Calculated properties

rev-vdW-DF2 predicts that O diffusion into the Ru(10-10) surface (adsorbed oxygen at 14.4 atoms per nm² (10 per cell), only the most loosely bound atom leaving the adlayer, from its most favorable surface site to its most favorable site at most 2.15 Å below the surface) (remark: not checked against measurements; metastable, as a structure with a displaced host atom lies lower) has an overall energy barrier without zero-point correction of 0.90 eV, a ZPE correction to the activation energy of -0.04 eV and an attempt frequency ν0 (T = 300 °C) of 9.2e+12 s⁻¹.
r2SCAN+rVV10 on rescaled rev-vdW-DF2 geometries predicts that nitrogen outdiffusion at the rhodium (100) surface (N_sub → N_ads between lowest-energy sites, starting depth ≤ 2.15 Å, weakest-bound of 3 adatoms per cell (5.2 nm⁻²), the rest coadsorbed) (remark: not checked against measurements) has an overall energy barrier without zero-point correction of 0.12 eV.
HSE06-D3(BJ)//r2SCAN+rVV10 with a CCSD(T) cluster correction predicts that the etch step (*Ge)GeF3 + H(g) → *Ge• + GeHF3(g) (H• breaking the last Ge-Ge back bond) on Ge(111) with every top Ge atom bearing a single H (surface area of 1.25 nm² per cell) (remark: this method missed its lab check on barriers; no saddle was found; semilocal DFT tends to lower or remove radicals' barriers) has an overall barrier including desorption (largest rise from any state to a later one) of 0.26 eV.
RPBE//r2SCAN+rVV10 predicts that the etch step *Mo + *NH2 + HF(g) → *Mo-F + NH3(g) (HF turning NH2 into NH3; once the site has reacted with 2 HF) on clean β-Mo2N(001) (surface area of 1.44 nm² per cell) (remark: not checked against measurements; a barrierless path may exist; a better way to the gas may need less; a higher saddle may lie on the way; its electronic state is in doubt; r2SCAN+rVV10's magnetism here may be an artefact; the surface is metastable, as it has a lower form) has an overall barrier including desorption (largest rise from any state to a later one) of 1.13 eV.